First-principles data

| Compound | Case | Theory | Remark | Result |
|---|---|---|---|---|
| amorphous ternary oxide containing indium and zinc in a mole ratio of 1 to 5 | Zn atom (bonded to 4 O; 3.71 Å from the defect) at an O vacancy (charge +2; the missing O was bonded to 4 Zn; nearest metals Zn at 1.7 Å, Zn at 2.4 Å, Zn at 2.7 Å, Zn at 2.9 Å and In at 3.1 Å) | HSE06 on r2SCAN geometries | such values missed their lab check; a learned potential made the glass; includes a lasting rearrangement of the glass | quadrupole coupling C_Q of ⁶⁷Zn 19.5 MHz |
| amorphous InGaZnO_x (In/Ga/Zn molar ratio 5/1/3) | Zn atom (bonded to 4 O; 3.48 Å from the defect) at interstitial H (charge -1; as a hydroxyl; nearest metals In at 2.5 Å, In at 2.5 Å, Zn at 2.5 Å, In at 2.6 Å and In at 2.7 Å) | HSE06 on r2SCAN geometries | such values missed their lab check; a learned potential made the glass; it may ionize in a larger cell; metals trap two of the electrons, and in HSE06 such forms are almost never as stable as charge +1; includes a lasting rearrangement of the glass; the sign means little, as η is near 1 | quadrupole coupling C_Q of ⁶⁷Zn -21.2 MHz |
| amorphous ternary oxide containing indium and zinc in a mole ratio of 1 to 1 | Zn atom (neighbours O at 1.97, 2.04 and 2.04 Å; H at 1.58 Å; nearest metal Zn at 2.76 Å; 1.58 Å from the defect) at an O vacancy holding one H (charge -1; as H on metal; the missing O was bonded to 1 In and 2 Zn; nearest metals Zn at 1.8 Å, In at 2.4 Å, Zn at 2.4 Å, In at 3.4 Å and Zn at 3.7 Å) | r2SCAN | such values missed their lab check; a learned potential made the glass; it may ionize in a larger cell; metals trap two of the electrons, and in HSE06 such forms are almost never as stable as charge +1 | quadrupole coupling C_Q of ⁶⁷Zn -23.7 MHz; field-gradient asymmetry η 0.06 |
| amorphous InGaZnO_x (In/Ga/Zn molar ratio 1/3/6) | Zn atom (bonded to 4 O and 1 H; to 4 O without the defect; 1.86 Å from the defect) at an O vacancy with one H 3.6 Å away (charge -1; as H on metal; the missing O was bonded to 4 Zn; the metals nearest to the vacant site are Zn at 1.6 Å, In at 1.6 Å, Zn at 1.9 Å, Zn at 3.3 Å and Zn at 3.5 Å) | LAK on r2SCAN geometries | such values missed their lab check; a learned potential made the glass; metals trap two of the electrons, and in HSE06 such forms are almost never as stable as charge +1 | quadrupole coupling C_Q of ⁶⁷Zn -17.5 MHz |
| amorphous ternary oxide containing gallium and zinc in a mole ratio of 1 to 1 | Zn atom (bonded to 4 O; 3.78 Å from the defect) at an O vacancy (charge +2; the missing O was bonded to 3 Ga; nearest metals Ga at 1.8 Å, Ga at 2.2 Å, Ga at 2.5 Å, Zn at 2.9 Å and Zn at 3.8 Å) | HSE06 on r2SCAN geometries | such values missed their lab check; a learned potential made the glass; includes a lasting rearrangement of the glass | quadrupole coupling C_Q of ⁶⁷Zn 20.6 MHz |
| amorphous ternary oxide containing gallium and zinc in a mole ratio of 1 to 5 | Zn atom (bonded to 5 O; 3.41 Å from the defect) at an O vacancy holding two H (charge +2; as one H on metal and a hydroxyl; the missing O was bonded to 1 Ga and 3 Zn; nearest metals Ga at 1.7 Å, Zn at 2.1 Å, Zn at 2.1 Å, Zn at 2.3 Å and Zn at 3.4 Å) | LAK on r2SCAN geometries | such values missed their lab check; a learned potential made the glass | quadrupole coupling C_Q of ⁶⁷Zn -12.2 MHz |
| amorphous ternary oxide containing indium and zinc in a mole ratio of 1 to 2 | Zn atom (bonded to 4 O; 3.18 Å from the defect) at interstitial H (charge +1; as a hydroxyl; nearest metals Zn at 2.4 Å, Zn at 2.5 Å, In at 2.7 Å, In at 2.7 Å and Zn at 3.0 Å) | LAK on r2SCAN geometries | such values missed their lab check; a learned potential made the glass | quadrupole coupling C_Q of ⁶⁷Zn -23.0 MHz |
| amorphous InGaZnO_x (In/Ga/Zn molar ratio 5/1/6) | Zn atom (bonded to 4 O; 3.68 Å from the defect) at an O vacancy (charge +2; the missing O was bonded to 1 In, 1 Ga and 2 Zn; nearest metals Zn at 1.9 Å, Zn at 2.2 Å, Ga at 2.4 Å, In at 2.6 Å and Zn at 3.1 Å) | LAK on r2SCAN geometries | such values missed their lab check; a learned potential made the glass | quadrupole coupling C_Q of ⁶⁷Zn 29.3 MHz |